CH2CH2OH adsorbed on Ir(111) was studied in rev-vdW-DF2, where its total net Bader charge summed over the adsorbate atoms equals -0.06 e, its work function change upon adsorption at one adsorbate per 1.03 nm² equals -0.88 eV and its highest unscaled harmonic adsorbate frequency ω$_{max}$ equals 3529 1/cm.
Within rev-vdW-DF2 on r2SCAN+rVV10 geometries, one H2O molecule in SiO$_{2}$ in non-crystalline form (at one cell's lowest site, centred 2.82 Å from the nearest atom of the undisturbed glass, closest contact H to O 2.39 Å) (remark: not checked against measurements; a learned potential made the glass) is found to have a dissolution energy (referenced to the free gas, negative if favorable) of -0.43 eV.